{"compound": "Cu2GeSe3(010) with a Ti2AlC(0001) overlayer", "method": "r2SCAN+rVV10", "shortest distance across [Å]": 2.46, "interface dipole [eV]": 0.130}
{"compound": "Cu3VS4(100) with a BaSe3(001) overlayer", "method": "r2SCAN+rVV10", "shortest distance across [Å]": 2.26}
{"compound": "junction between HgxZn1−xS (x = 0.125) and ZnxMg1−xS (x = 0.875), strained to Zn0.875Mg0.125S (001)", "method": "HSE06 + SOC", "electron barrier from the first layer into the second [eV]": 0.431, "hole barrier from the first layer into the second [eV]": 0.270, "calculated first layer's gap [eV]": 2.77, "calculated second layer's gap [eV]": 3.47}
{"compound": "SrFI/GeH van der Waals heterostructure", "method": "r2SCAN+rVV10 with HSE06 band edges", "remark": "this method failed a lab check: barrier for holes", "hole barrier from the lower sheet into the upper [eV]": 2.07}